DFT results

wolframite-type ScTaO4 (space group P2/c), -1.5% uniaxial strain along [001] by r2SCAN → E_strained − E_unstrained 1.981 meV atom⁻¹, uniaxial stress (tension positive) -3.447 GPa
Hg3ZnS3Se (space group Pm) by PBEsol → ΔHf -0.31 eV atom⁻¹
Ca3PbSe (space group Pm-3m), at 1 GPa by PW91 → V/N 32.2 A^3/atom
CaZnCl4, two-dimensional (2D) nanosheet, +1.5% biaxial strain in its plane by PBE+D4 → electron affinity 3.99 eV